Simulation summary

GaSe (gallium selenide), ultrathin sheet
functional: HSE06@PBE
electron affinity: 3.31 eV

SnSiO₄ [Cmmm, No. 65], (010) slab, film thickness 13.0 Å
functional: DFT (r2SCAN)
electron affinity: 5.31 eV

CdI2-type hafnium diselenide, ultrathin sheet, 5-layer
functional: DFT (PBE)
electron affinity: 5.13 eV

reidite (zirconium silicate) [I4₁/a, No. 88], (001) slab, film thickness 13.3 Å
functional: PBE+rVV10L
electron affinity: 3.44 eV

Sc₃AlN₄ (scandium aluminum nitride) [C2/m, No. 12], (010) slab, film thickness 7.7 Å
functional: DFT (PBEsol)
electron affinity: 2.92 eV

MgSiO₃ (magnesium metasilicate) [C2/m, No. 12], (001) slab, film thickness 5.6 Å
functional: DFT (r2SCAN)
electron affinity: 3.06 eV

AlB5N6 [Cm], sheet, 1 layer
functional: rev-vdW-DF2
remark: doubtful
electron affinity: 2.53 eV

PtS₂ (platinum disulfide) [P3̄m1, No. 164], ultrathin sheet, 3-layer
functional: r2SCAN+rVV10
electron affinity: 4.95 eV